| Compound | Space group | System | Method | Bulk elastic modulus [GPa] |
|---|---|---|---|---|
| Sc3RhCo2 | I4/mmm | I4/mmm order with 67% unlike pairs | PET-OMat-S (machine-learned potential) | 123 |
| orthorhombic Ag$_2$BaMg$_2$Sr | Cmmm | - | PET-MAD-S 1.6 (machine-learned potential) | 30 |
| tetragonal CdPt$_2$Sc | P4/mmm | - | MACE-MPA-0 (machine-learned potential) | 136 |
| rhombohedral As$_2$TeZn | R3m | - | r²SCAN+D3(BJ) | 51 |
| rhombohedral Be$_3$CdS$_3$Te | R3m | - | DFT-PBEsol | 73 |
| tetragonal Br$_2$Cl$_4$CsRbRu | I-4m2 | - | PET-OMat-S (machine-learned potential) | 10 |
| MgP2O6 | P-31m | - | vdW-DF2 | 160 |
| InGa3PBi3 | Pmm2 | - | PET-MAD-S 1.6 (machine-learned potential) | 43 |
| Cd2AlIn3S8 | R-3m | - | MACE-MPA-0+D3(BJ) (machine-learned potential) | 74 |
| tetragonal Al$_2$GeO | I-42d | - | SevenNet-l3i5 (machine-learned potential) | 213 |
| orthorhombic Al$_5$As$_3$PSb | Imm2 | - | PET-OMAD-S (machine-learned potential) | 66 |
| orthorhombic PtSn$_2$Sr | Cmcm | - | PET-MAD-S 1.6 (machine-learned potential) | 62 |